{"compound": "Ca6AgAuGa4", "space_group": "I4/mmm", "method": "r2SCAN", "heat of formation [eV/atom]": -0.50}
{"compound": "B2 CoFe", "system": "biaxial ε∥ = -1%, (111) plane", "method": "EAM (force field)", "strain-induced change in total energy [meV per atom]": 2.941, "average of the two in-plane principal stresses (tension taken as positive) [GPa]": -4.208}
{"compound": "Br3 Cl1 Pb1 Sr1", "space_group": "No. 25", "method": "r2SCAN", "volume per atom [Å^3/atom]": 32.6}
{"compound": "ordered YGa0.5Al0.5", "space_group": "No. 123", "method": "PBEsol", "bulk modulus [GPa]": 70}
{"compound": "Au1 Lu3 O6", "space_group": "No. 2", "method": "N12", "frequency of the lowest Γ-point optical mode (negative values denote imaginary frequencies) [cm⁻¹]": 90.44}
{"compound": "BaAgI5Br", "space_group": "P1", "method": "HSE06", "remark": "doubtful: the average over energy may be far from the value at the Fermi level itself, and can even change the other way", "N(E) within ~0.2 eV of EF [states/eV per atom]": 0.403}
{"compound": "Al1 Ru1", "space_group": "No. 123", "method": "PBEsol", "N(E) within ~0.2 eV of EF [states/eV per atom]": 0.781, "average vF [10⁵ m/s]": 5.606, "Drude plasma energy ħω_p averaged over directions [eV]": 7.892, "bulk resistivity × MFP, directional mean [10⁻¹⁶ Ω m²]": 5.533, "Drude plasma frequency for light polarized in the basal plane [eV]": 7.868, "free-carrier plasma energy in the c direction [eV]": 7.857}
{"compound": "Ca2 Mg1 N1 P1", "space_group": "No. 123", "method": "HSE06", "volume per atom [Å^3/atom]": 18.6}
{"compound": "Ca2Cu3", "space_group": "P-3m1", "method": "MS1", "volume per atom [Å^3/atom]": 23.8}
{"compound": "Cu2 Ge1 Mg1 Se4", "space_group": "No. 121", "system": "ε_[001] = -1.5%, uniaxial", "method": "r2SCAN", "volume per atom [Å^3/atom]": 22.5}
{"compound": "Hf3 Te2", "space_group": "No. 139", "method": "LDA", "N(E) within ~0.2 eV of EF [states/eV per atom]": 0.534}
{"compound": "ordered CdSiP0.5Sb0.5As", "space_group": "No. 5", "system": "ε_[010] = -1%, uniaxial", "method": "r2SCAN0", "volume per atom [Å^3/atom]": 24.2}